Formula & Case & Theory & Isotope shift of the harmonic wavenumber (¹⁰B in place of ¹¹B at the defect's B) [cm-1] & Isotope shift of the harmonic wavenumber (¹⁵N in place of ¹⁴N at an N 1.49 Å from the defect's B) [cm-1] \\
\hline
GaN & Mg incorporated on the Ga sublattice paired with B incorporated on the Ga sublattice, charge 0, C1 symmetry, local vibrational mode: the highest of 9, mainly a stretch of N-B & r²SCAN & 32.0 & -9.4 \\